low quartz (SiO2), C(O)–K(i) complex, charge 0, spin 1/2, about C1 symmetry, nucleus: K with 8 O at 2.48 to 3.01 Å, part of the defect, 4.96 Å from the atom with the most spin / HSE06 (remark: the sign means little, as η is near 1) / CQ(³⁹K): 4.44 MHz / EFG asymmetry parameter η: 0.97